## gas-phase dissociative ionization e⁻ + PdCp(NH2) → Pd(NH2)⁺ + Cp + 2 e⁻
PBE0-D3(BJ)//ωB97X-D3(BJ) results
remark: not checked against measurements
thermochemical threshold energy at 0 K: 9.95 eV

## ZrO2(-111) (monoclinic, fluorinated surface, 18.0 F/nm²), ligand transfer F* + GaCl3 → Cl* + GaFCl2, which hands Cl to a top Zr atom (originally bonded to 5 F and 3 O), A = 1.33 nm² per surface cell
r2SCAN+rVV10 results
remark: other bonds change too; the starting site has a lower form; the surface is metastable, as it has a lower form
length of the new Cl-Zr bond in the product: 2.36 Å

## Ru(0001) (clean surface), ordered monolayer of the alkyne C6H10 (R-C≡CH → RCC* + ½ H2, R = butyl)
BEEF-vdW on rev-vdW-DF2 geometries results
remark: this kind of calculation missed its lab check
packing density with the lowest energy per molecule (out of 3.97, 4.54 and 5.29): 3.97 molecules/nm²

## La2Pd2In (space group No. 127), after r2SCAN structural relaxation
PBEsol + Boltzmann transport with a constant mean free path results
remark: the same calculation in r2SCAN missed its lab check; the mean Hall coefficient's sign depends on the scattering that is assumed
ordinary weak-field Hall coefficient at 295 K (negative if electron-like) (field along a): 0.668 ×10⁻¹⁰ m³/C
ordinary weak-field Hall coefficient at 295 K (negative if electron-like) (field along c): 3.13 ×10⁻¹⁰ m³/C
ordinary weak-field Hall coefficient at 295 K (negative if electron-like) (averaged over directions): 1.49 ×10⁻¹⁰ m³/C

## atomic hydrogen adsorbed as a layer on Rh(111), lateral cell area: 1.01 nm²
rev-vdW-DF2 results
mean formation energy per adsorbate (1.0 per nm², against H2(g)): -0.52 eV
mean formation energy per adsorbate (4.0 per nm², against H2(g)): -0.52 eV
mean formation energy per adsorbate (6.0 per nm², against H2(g)): -0.52 eV
mean formation energy per adsorbate (7.9 per nm², against H2(g)): -0.51 eV
mean formation energy per adsorbate (9.9 per nm², against H2(g)): -0.50 eV
mean formation energy per adsorbate (11.9 per nm², against H2(g)): -0.50 eV

## adlayer of MoCp on Si-terminated tetragonal MoSi2(112), lateral cell area: 1.65 nm²
rev-vdW-DF2 results
remark: not checked against measurements; a forced packing, past saturation
mean formation energy per adsorbate (4.2 per nm², against Mo(s), CH4(g) and H2(g)): 4.38 eV
mean formation energy per adsorbate (4.8 per nm², against Mo(s), CH4(g) and H2(g)): 4.95 eV

## aluminium arsenide (AlAs), In_Al defect, charge state q = 0
HSE06 (partly with r2SCAN force constants) + T-matrix results
remark: not checked against measurements
resonant phonon-scattering frequency: 2.0 THz

## AlFI2* → AlFI* + I* on Al/Rh-terminated RhAl(110)
harmonic transition-state theory on RPBE//rev-vdW-DF2 results
remark: a bond is so stretched that an adsorbate may be little more than its pieces
log10 of the forward rate constant in s⁻¹ (200 °C): 11.2
log10 of the forward rate constant in s⁻¹ (300 °C): 11.4
log10 of the forward rate constant in s⁻¹ (400 °C): 11.6

## gas-phase dissociative electron attachment e⁻ + W(CO)4(CNMe) → W(CO)4 + CNMe⁻ (as loosely held pieces), CNMe: methyl isocyanide
ωB97M-V//ωB97X-D3(BJ) results
remark: not checked against measurements
thermochemical threshold energy at 0 K: 2.29 eV

## nitrogen incorporated in place of oxygen in an amorphous In-Ga-O network (In-to-Ga ratio of 1 to 2), first shell of the O site before the defect is introduced: Ga at 1.84 Å, In at 2.11 and 2.19 Å
HSE06 (relaxed in HSE06) results
remark: a learned potential made the glass; not checked against measurements, and a related check on crystals missed; the RPA puts such levels lower in energy; one site in one model; includes a lasting rearrangement of the glass
transition level below conduction band (+1/-1): 0.91 eV

## SiBr adsorbed on Mo(110)
r2SCAN+rVV10//rev-vdW-DF2 results
remark: the same calculation in rev-vdW-DF2 missed its lab check
formation energy (against SiH4(g), HBr(g) and H2(g)): -2.65 eV

## amorphous HfO2 with 6.7 OH per nm², reaction O-H* + Hf(MeCp)2Me(OMe) → O-Hf(MeCp)2(OMe)* + CH4 (Hf(MeCp)2Me(OMe) = methoxo(methyl)bis(methylcyclopentadienyl)hafnium) at a full inhibitor layer of (dimethylamino)trimethylsilane (bound by SiMe3(NMe2) + H* → SiC3H9* + C2H7N; 2.5 per nm²), less one molecule per cell,, 1.19 nm² cell
optB88-vdW//r2SCAN+rVV10 results
remark: not checked against measurements; a spectator ligand has slipped on or left its metal; an unconfirmed saddle; one patch of a glass that a learned potential made
transition-state energy (relative to the separated reactants): 0.14 eV
activation barrier (from the adsorbed state): 1.56 eV
shift of the transition-state energy by the inhibitor (inhibited less uninhibited surface, each at its best site): 0.79 eV

## gas-phase electron-impact dissociative ionization e + BH(NH2) → BH⁺ + NH2 + 2e
r2SCAN-D4//ωB97X-D3(BJ) results
remark: not checked against measurements
thermochemical threshold energy at 0 K: 14.77 eV

## amorphous In-Ga-Zn oxide (In:Ga:Zn = 1:1:2), O atom (bonded to 1 In, 1 Ga and 2 Zn at 1.89 to 2.32 Å), defect-free, quenched sample 4
r2SCAN with semicore states results
remark: such values missed their lab check; a learned potential made the glass
quadrupole coupling C_Q of ¹⁷O: 2.79 MHz

## gaseous W2Br8S2 in the saturated vapor over solid W2Br8S2, molecular crystal, space group P21/c, 2 formula units per primitive cell
r2SCAN+rVV10//rev-vdW-DF2 results
remark: the same calculation in rev-vdW-DF2 missed its lab check on differences between like compounds; melting and decomposition are ignored; the crystal's vibrations may need more k-points
mole fraction (at the temperature where the vapor pressure is 1 Torr): 1.4e-07

## bilayer of H-MoSTe (Te-Mo-S from the bottom) on MoSe2 with its upper layer shifted 1/6 of the cell's long diagonal from AbA AcA stacking, sites lettered from the bottom, anions in capitals, strained to a common lattice, AbA BaB is at 1/3
r2SCAN+rVV10 results
remark: not checked against measurements
energy relative to AbA BaB stacking: 48.89 meV per unit cell
interlayer spacing between the facing atomic planes: 3.776 Å
electrostatic potential step (vacuum above minus below): -1422.6 mV

## rhenium (Re) (space group No. 194), (0001) intrinsic stacking fault with ...ABABCBCB... stacking, 3% out-of-plane tensile strain, with work against the resulting constant stress counted in the energy
PBEsol on r2SCAN geometries results
remark: not checked against measurements
fault energy: 72.6 mJ/m²

## the reaction CHC* → CH* + C* on HfN(100)
non-spin-polarized r2SCAN+rVV10//rev-vdW-DF2 results
remark: the same calculation in rev-vdW-DF2 missed its lab check; these minima needn't be the lowest
forward barrier from the local minimum just before the transition state: 2.271 eV
reverse barrier from the local minimum just after the transition state: 1.242 eV

## Si(100)-(2×1), with one F on each dimer atom, surface F atom (bonded to B of the adsorbate; 0.5 Å above the adsorbate-free surface's top heavy atom) beside reacted BCl3 (split into BCl2F (with F from the slab, with no bond to the surface) and Cl (on Si)), coverage 0.85 per nm²
r2SCAN on r2SCAN+rVV10 geometries results
remark: other products may be lower
Bader charge of F (ground state): -0.83 e
Bader charge of F (with the core hole, counting its charge): -0.03 e

## bare TiN(100), reaction Ru(tmm)(CO)3 → Ru(tmm)(CO)2* + CO* (Ru(tmm)(CO)3 = tricarbonyl(trimethylenemethane)ruthenium) at a full inhibitor layer of hexanethiol (bound by HexSH → C6H13S* + ½ H2; 5.6 per nm²), less one molecule per cell,, 1.78 nm² cell
rev-vdW-DF2//r2SCAN+rVV10 results
remark: not checked against measurements; a higher saddle may lie on the way; from a constrained structure, not a true saddle
transition-state energy (relative to the separated reactants): 2.14 eV
shift of the transition-state energy by the inhibitor (inhibited less uninhibited surface, each at its best site): 2.44 eV

## SiCl2CH3 on Si-terminated tetragonal WSi2(112)
rev-vdW-DF2 results
remark: some starts fell apart, so it may be short-lived
net Bader charge on the adsorbate: -0.13 e
work function change on adsorption (one adsorbate per 1.24 nm²): 0.08 eV
highest harmonic wavenumber of the adsorbate: 3032 cm-1

## gas-phase dissociation Hf(NMe2)(OEt) → Hf(OEt) + NMe2
B2GP-PLYP-D3(BJ)//ωB97X-D3(BJ) results
remark: not checked against measurements
bond dissociation energy at 0 K: 4.00 eV

## 180° DW parallel to (11-20) in R3c LiNbO3, Y wall at +3% equibiaxial strain transverse to P_s
HSE06 on r2SCAN+rVV10 geometries results
remark: not checked against measurements
wall energy: 182.2 mJ/m²
barrier for the whole wall to move one step: 31.2 mJ/m²

## germanium (Ge), S_Ge defect
DD-RSH-CAM results
remark: a charge may not be stable; a further charge may be stable; this method missed its lab check
highest stable charge: 2 e
lowest stable charge: -2 e